Computed values

In3AsSe3 (201) surface (space group Cm, #8); r2SCAN meta-GGA; E_surf 0.43 J/m2
Y2Pd (112) surface (space group Pnma, #62); r2SCAN meta-GGA; E_surf 1.12 J/m2
Ta2N3 (023) surface (space group Cmcm, #63); r2SCAN meta-GGA; E_surf 1.70 J/m2
MgAl6GeP8 (120) surface (space group Pmn2_1, #31); r2SCAN meta-GGA; E_surf 0.87 J/m2
Rb3Nd3SeS5 (0001) surface (space group P6_3, #173), different surface termination; r2SCAN meta-GGA (remark: may be polar); E_surf 1.01 J/m2
Ru4Ta3O14 (103) surface (space group P4_2/mnm, #136); r2SCAN meta-GGA; E_surf 1.75 J/m2
Zn2Ge3O8 (space group C2/c), (11-2) surface; r2SCAN meta-GGA; E_surf 1.08 J/m2
GeMo2O6 (110) surface (space group P4_2/mnm, #136); r2SCAN meta-GGA; E_surf 1.34 J/m2